Calculated properties

Task: estimate the HISS result for an O vacancy near the interface of nitrided SiO2 on the polar faces of 4H-SiC (0.4 Å into the amorphous SiO2 from interface 1, the Si face, (0001), of 4H-SiC against nitrided SiO2, total charge 0, reaction: Si-Si + NH3 → Si-NH2 + H-Si) (remark: one path at one site in one model; an end point may not be fully relaxed; may include a change elsewhere in the stack; more than one step, with one saddle converged; not checked against measurements).
Answer: energy of the transition state relative to the neutral site alone and NH3 in the gas 0.86 eV